According to PBEsol (partly with r2SCAN force constants) + T-matrix and Boltzmann transport, a H substitutional on N in beta-silicon nitride (Wyckoff 2c N site on the threefold axis, charge state -2, H displaced off the site like an interstitial next to a vacancy, without free-carrier scattering, defect density 1×10^20 cm^-3) (remark: the same calculation in r2SCAN missed its lab check on dopants that give free carriers; this method makes the pure crystal's conductivity far too high; rough, as an atom is too loosely held to be harmonic) has an average phonon-defect scattering rate at 2 THz due to the mass difference only of 0.031 ns⁻¹, an average phonon-defect scattering rate at 3 THz due to the mass difference only of 0.19 ns⁻¹, an average phonon-defect scattering rate at 4 THz due to the mass difference only of 0.36 ns⁻¹, an average phonon-defect scattering rate at 6 THz due to the mass difference only of 2.2 ns⁻¹, an average phonon-defect scattering rate at 8 THz due to the mass difference only of 11 ns⁻¹ and an average phonon-defect scattering rate at 12 THz due to the mass difference only of 25 ns⁻¹. At the r2SCAN + T-matrix and Boltzmann transport level, an Ag substitutional on Zn in zinc oxide (1×10²⁰ cm⁻³ of defects in the -1 charge state, neglecting phonon-carrier scattering) (remark: this method missed its lab check on dopants that give free carriers; the longest shear waves are probably too slow; rough, as an atom is too loosely held to be harmonic) shows an average phonon-defect scattering rate at 0.5 THz due to the mass difference only of 0.0054 ns⁻¹ and an average phonon-defect scattering rate at 1 THz due to the mass difference only of 0.089 ns⁻¹. According to r2SCAN + T-matrix and Boltzmann transport, a C substitutional on O in α-gallium oxide (defect charge -1, spin moment 1 μB, 1×10²⁰ defects per cm³, phonon-electron scattering not included) (remark: this method missed its lab check on dopants that give free carriers; leaves out scattering by the defect's spin or reorientation; the change in the bonds probably reaches beyond the atoms calculated) has an average phonon-defect scattering rate at 1.5 THz due to the mass difference only of 0.00068 ns⁻¹, an average phonon-defect scattering rate at 2 THz due to the mass difference only of 0.0021 ns⁻¹, an average phonon-defect scattering rate at 3 THz due to the mass difference only of 0.0091 ns⁻¹, an average phonon-defect scattering rate at 4 THz due to the mass difference only of 0.024 ns⁻¹, an average phonon-defect scattering rate at 6 THz due to the mass difference only of 0.020 ns⁻¹ and an average phonon-defect scattering rate at 8 THz due to the mass difference only of 0.26 ns⁻¹. At the PBEsol (partly with r2SCAN force constants) + T-matrix and Boltzmann transport level, a Ca substitutional on C in 4H-silicon carbide (4H, Ca on the C(h) site, relaxed off-center, q = +3, 1 unpaired electron, 1×10²⁰ cm⁻³, no free-carrier scattering) (remark: the same calculation in r2SCAN missed its lab check on dopants that give free carriers; leaves out scattering by the defect's spin or reorientation; rough, as its electronic state depends on the k-points) shows an average phonon-defect scattering rate at 2 THz due to the mass difference only of 0.087 ns⁻¹, an average phonon-defect scattering rate at 3 THz due to the mass difference only of 0.49 ns⁻¹, an average phonon-defect scattering rate at 4 THz due to the mass difference only of 1.9 ns⁻¹, an average phonon-defect scattering rate at 6 THz due to the mass difference only of 18 ns⁻¹, an average phonon-defect scattering rate at 8 THz due to the mass difference only of 65 ns⁻¹ and an average phonon-defect scattering rate at 12 THz due to the mass difference only of 28 ns⁻¹.